Simulation summary

Formula & Symmetry & Theory & Result \\
\hline
ordered Mg$_{0.25}$Zn$_{0.75}$S & Pm & r²SCAN & largest longitudinal e 0.28 C/m²; largest longitudinal d 3.6 pC/N; largest shear d 6.7 pC/N; size of hydrostatic d 0.4 pC/N; largest longitudinal g 49.8 mV m/N; largest thickness coupling k2 0.8 % \\
CrO$_{6}$ScV$_{2}$ & P1 & r2SCAN+U and HSE06 & largest longitudinal e 0.84 C/m²; largest longitudinal d 4.4 pC/N; largest shear d 9.1 pC/N; size of hydrostatic d 0.9 pC/N; largest longitudinal g 34.7 mV m/N; largest thickness coupling k2 1.7 % \\
ZrTi2Pt4Sb4 & I-42m & r²SCAN & largest longitudinal e 0.23 C/m²; largest longitudinal d 1.9 pC/N; largest shear d 3.7 pC/N; size of hydrostatic d 0.0 pC/N; largest longitudinal g 10.3 mV m/N; largest thickness coupling k2 0.1 % \\
blossite (Cu$_{2}$O$_{7}$V$_{2}$) & - & PBEsol+U & largest longitudinal e 0.51 C/m²; largest longitudinal d 6.7 pC/N; largest shear d 27.0 pC/N; size of hydrostatic d 2.6 pC/N; largest longitudinal g 63.4 mV m/N; largest thickness coupling k2 1.2 % \\
MgP$_{2}$Si & Pna2$_{1}$ & r²SCAN & largest longitudinal e 0.36 C/m²; largest longitudinal d 3.8 pC/N; largest shear d 6.5 pC/N; size of hydrostatic d 0.1 pC/N; largest longitudinal g 40.7 mV m/N; largest thickness coupling k2 1.0 % \\
Ag4SeS & P4mm & r²SCAN & largest longitudinal e 0.08 C/m²; size of hydrostatic d 1.9 pC/N; largest thickness coupling k2 0.1 % \\
LaPSeSr & R3m & r2SCAN+rVV10 and r2SCAN & largest longitudinal e 0.25 C/m²; largest longitudinal d 2.3 pC/N; largest shear d 4.7 pC/N; size of hydrostatic d 0.2 pC/N; largest longitudinal g 14.2 mV m/N; largest thickness coupling k2 0.3 % \\
CaO$_{6}$Y$_{2}$Zr & R3 & r²SCAN & largest longitudinal e 0.64 C/m²; largest longitudinal d 3.6 pC/N; largest shear d 3.6 pC/N; size of hydrostatic d 3.6 pC/N; largest longitudinal g 26.1 mV m/N; largest thickness coupling k2 1.7 % \\
Al$_{2}$GeMgN$_{4}$ & I-42m & r²SCAN & largest longitudinal e 0.63 C/m²; largest longitudinal d 2.0 pC/N; largest shear d 4.3 pC/N; size of hydrostatic d 0.0 pC/N; largest longitudinal g 26.1 mV m/N; largest thickness coupling k2 1.3 % \\
ordered Ga$_{0.2}$Al$_{0.8}$Sb & Imm2 & r2SCAN+rVV10 and r2SCAN & largest longitudinal e 0.13 C/m²; largest longitudinal d 1.5 pC/N; largest shear d 2.7 pC/N; size of hydrostatic d 0.0 pC/N; largest longitudinal g 14.1 mV m/N; largest thickness coupling k2 0.1 % \\
ordered AlSb$_{0.125}$As$_{0.875}$ & F-43m & r²SCAN & largest longitudinal e 0.10 C/m²; largest longitudinal d 0.9 pC/N; largest shear d 1.6 pC/N; size of hydrostatic d 0.0 pC/N; largest longitudinal g 9.8 mV m/N; largest thickness coupling k2 0.1 % \\
Ag$_{2}$GeS$_{3}$ & Cc & r²SCAN & largest longitudinal e 0.41 C/m²; largest longitudinal d 11.1 pC/N; largest shear d 26.6 pC/N; size of hydrostatic d 1.9 pC/N; largest longitudinal g 116 mV m/N; largest thickness coupling k2 2.4 % \\
NbNiGa & F-43m & r²SCAN & largest longitudinal e 0.13 C/m²; largest longitudinal d 0.7 pC/N; largest shear d 1.2 pC/N; size of hydrostatic d 0.0 pC/N; largest longitudinal g 2.2 mV m/N; largest thickness coupling k2 0.0 % \\
Ga$_{2}$MnSe$_{4}$ & I-42m & r2SCAN and PBEsol+U & largest longitudinal e 0.06 C/m²; largest longitudinal d 1.3 pC/N; largest shear d 3.0 pC/N; size of hydrostatic d 0.0 pC/N; largest longitudinal g 13.8 mV m/N; largest thickness coupling k2 0.0 % \\
AlO$_{6}$ScZn$_{3}$ & R3m & r²SCAN & largest longitudinal e 0.29 C/m²; largest longitudinal d 1.9 pC/N; largest shear d 3.5 pC/N; size of hydrostatic d 0.0 pC/N; largest longitudinal g 18.6 mV m/N; largest thickness coupling k2 0.3 % \\
irarsite (IrAsS) & P213 & r²SCAN & largest longitudinal e 0.09 C/m²; largest longitudinal d 0.4 pC/N; largest shear d 0.8 pC/N; size of hydrostatic d 0.0 pC/N; largest longitudinal g 3.0 mV m/N; largest thickness coupling k2 0.0 % \\